According to r²SCAN+rVV10, regular network Si-O bond near the interface of a-SiO2 with an a-Al2O3 overlayer (0.4 Å into the amorphous Al2O3 from interface 1, total charge 0, reaction: Si-O + H2O → Si-OH + H-O) (remark: one path at one site in one model; not checked against measurements) has an initial-state energy relative to the isolated neutral site and gas-phase H2O of -1.05 eV, a relative energy of the transition state (zero: separated neutral site and H2O gas molecule) of 1.58 eV and a ΔEFS vs. neutral site + H2O(g) of -0.26 eV. According to r²SCAN+rVV10, a regular Si-O bond near the interface of orthorhombic HfO2(100) on amorphous SiO2 (0.6 Å into the amorphous SiO2 from interface 1, total charge 0, reaction: among the atoms of Si-O + H2O, a step that breaks Hf-O, Hf-O and O-H and forms Hf-O and O-H) (remark: one path at one site in one model; not checked against measurements) has an initial-state energy relative to the isolated neutral site and gas-phase H2O of -1.29 eV and a ΔEFS vs. neutral site + H2O(g) of 0.22 eV. According to HISS, a normal Al-O bond in the near-interface region of SiO2 on the polar faces of Al0.25Ga0.75N (0.1 Å into the amorphous SiO2 from interface 1, the metal face, (0001), of Al0.25Ga0.75N against SiO2, total charge 0, reaction: Al-O + H2O → Al-OH + H-O) (remark: one path at one site in one model; may include a change elsewhere in the stack; not checked against measurements) has an initial-state energy relative to the isolated neutral site and gas-phase H2O of -2.35 eV, a relative energy of the transition state (zero: separated neutral site and H2O gas molecule) of 0.08 eV and a ΔEFS vs. neutral site + H2O(g) of -0.08 eV. At the hybrid DFT (HSE06) level, a normal Si-N bond in the near-interface region of Si3N4 on the polar faces of Al0.25Ga0.75N (1.1 Å into the amorphous Si3N4 from interface 2, the N face, (000-1), of Al0.25Ga0.75N against Si3N4, total charge 0, reaction: Si-N + H2O → Si-OH + H-N) (remark: one path at one site in one model; the bonds that change differ from those named; an end point may not be fully relaxed; may include a change elsewhere in the stack; not checked against measurements) shows an initial-state energy relative to the isolated neutral site and gas-phase H2O of 0.10 eV.